Task: estimate the r²SCAN+U result for orthorhombic Cr$_{2}$MnNa$_{2}$O$_{6}$ (Cmcm, no. 63).
Answer: theoretical minimum direct energy gap 2.14 eV

Task: estimate the DFT (r2SCAN) result for a (100)-oriented surface of tetragonal Ge$_{2}$MgTb$_{2}$ (P4/mbm, no. 127).
Answer: surface energy per unit area 1.28 J/m^2

Task: estimate the DFT (r2SCAN) result for Li2Mg6Al (C2/m).
Answer: total magnetic moment per atom 0.00 μB per atom

Task: estimate the G0W0 with spin-orbit coupling result for rhombohedral BeS$_{4}$Zn$_{3}$ (R3m, no. 160).
Answer: theoretical bandgap 4.22 eV